DFT results

cubic yttrium sesquioxide, O-site Cl by hybrid DFT (HSE06) (remark: further charges may be stable) => transition level above valence band (+1/0) 4.87 eV, transition level below conduction band (+1/0) 0.78 eV, transition level above valence band (0/-1) 5.49 eV, transition level below conduction band (0/-1) 0.16 eV
Co20Mn3B6 (space group #225), neutral Mn monovacancy, Wyckoff 4a, (x, y, z) = (0, 0, 0), Mn-rich chemical potentials by DFT (r2SCAN) => formation energy 1.5 eV
hexagonal barium vanadium trisulfide(11-20), outermost layer S, subsurface BaVS by DFT (r2SCAN) => work function 4.9 eV
AlCoMn2(1 1 0) (space group #216), outermost layer AlCoMn2, subsurface AlCoMn2 by DFT (r2SCAN) => moment within spheres of topmost atoms (Mn) 3.71 μB, moment within spheres of topmost atoms (Co) 1.52 μB
LaCuOTe (space group P4/nmm), (001) surface, ending in half a plane of Cu over Te by DFT (r2SCAN) => outer atoms move out from slab middle (Cu) -0.97 Å
AuTeBr (space group P21/c) by r2SCAN+rVV10 => exfoliation energy 18.9 meV/Å², exfoliation energy 86 meV/atom, layer ionisation energy 6.47 eV
TaLaBa2O6 (space group #12), Ba-site Y by r2SCAN with HSE06 band edges (remark: further charges may be stable) => transition level above valence band (+1/0) 4.65 eV, transition level below conduction band (+1/0) 0.45 eV
TaSmNaKO5 (space group #129), Na-site Er, in the growth regime where the defect forms most readily by r2SCAN with HSE06 band edges (remark: further charges may be stable) => formation energy with Fermi level in mid gap -1.53 eV
cubic lanthanum aluminium oxide, Al_La + La_Al antisite pair, charge: 0 by DFT (r2SCAN) (remark: ends as another defect, in which an exchanged atom lies far from the site that it was given) => energy to exchange two nearby atoms 12.09 eV
V0.222Cr0.778Si2 (space group #180), chemically disordered alloy by DFT (r2SCAN) => mean sizes of spin moments in atomic spheres (Cr) 0.20 μB, mean sizes of spin moments in atomic spheres (V) 0.30 μB
Ca6K2Si4O15 (space group #13), Si monovacancy, 4g site at (0.22, 0.21, 0.24), under growth conditions most favorable to the defect by r2SCAN with HSE06 band edges => formation energy with Fermi level at valence band top (charge +1) 1.91 eV, formation energy with Fermi level at valence band top (charge 0) 3.69 eV, formation energy with Fermi level at valence band top (charge -1) 6.55 eV, formation energy with Fermi level at valence band top (charge -2) 9.42 eV, formation energy with Fermi level at valence band top (charge -3) 12.57 eV, formation energy with Fermi level at valence band top (charge -4) 16.30 eV
CuSrAs (space group #194), As monovacancy by DD-RSH-CAM (remark: further charges may be stable) => transition level above valence band (+1/0) 0.62 eV, transition level below conduction band (+1/0) 0.03 eV
wurtzite CdTe (space group P63mc), interstitial Cd by r2SCAN+rVV10 with HSE06 band edges (remark: further charges may be stable) => transition level above valence band (+2/+1) 0.77 eV, transition level below conduction band (+2/+1) 0.85 eV, transition level above valence band (+1/0) 1.16 eV, transition level below conduction band (+1/0) 0.45 eV
K4Er3ScO8 (space group R-3m), Er on K's site, site 3a at 0 0 0 by r2SCAN with HSE06 band edges (remark: further charges may be stable) => unpaired electrons outside 4f shells (charge +2) 0.00, unpaired electrons outside 4f shells (charge +1) 1
ZrGe (space group Pnma), (100) surface, ending in Zr over Ge by DFT (r2SCAN) => surface energy 2.1 J/m2
Sr6ScAlB6O18 (space group #148), Sc-site Mg, in the growth regime where the defect forms most readily by r2SCAN with HSE06 band edges (remark: further charges may be stable) => formation energy with Fermi level at valence band top (charge +1) 1.03 eV, formation energy with Fermi level at valence band top (charge 0) 0.71 eV, formation energy with Fermi level at valence band top (charge -1) 2.25 eV
Bi3O5(0 1 0) (space group #2), outermost layer Bi, subsurface Bi, O and 2 O by DFT (r2SCAN) => surface energy 0.4 J/m2
chromatite (calcium chromate(VI)), Ca monovacancy by r2SCAN with HSE06 band edges => emission width at 300 K (electron capture at charge -1) 0.50 eV
L12 In3Th(1 1 1), outermost layer In3Th, subsurface In3Th by DFT (r2SCAN) => surface energy 0.8 J/m2
spinel V2CuS4(3 1 1), outermost layer 2 S (out of 3 S), subsurface S and, on the other side, outermost layer S (out of 3 S), subsurface V by DFT (r2SCAN) => mean surface energy 0.58 J/m², mean tensile surface stress averaged over directions 0.5 N/m
Be4CdTe5(0 0 1) (space group #119), outermost layer a half layer of Cd, subsurface Te by r2SCAN+rVV10 => outer atoms move out from slab middle (Cd) -1.03 Å
PrNaO2 (space group #141), Pr-site Zr by r2SCAN with HSE06 band edges (remark: further charges may be stable) => emission width at 300 K (hole capture at charge 0) 0.66 eV
neodymium oxide chloride (space group #129), Cl-site Se by r2SCAN with HSE06 band edges => zero phonon line (electron capture at charge 0) 4.06 eV, relaxation energy (electron capture at charge 0) 0.83 eV, mean phonon energy (electron capture at charge 0) 36 meV, lower bound on the Huang Rhys factor (electron capture at charge 0) 23.0, classical barrier to nonradiative capture (electron capture at charge 0) 3.13 eV, emission peak if radiative (electron capture at charge 0) 3.23 eV
AgCsO (space group #139), O-site Cl, in the growth regime where the defect forms most readily by r2SCAN+rVV10 with HSE06 band edges => formation energy with Fermi level in mid gap 2.55 eV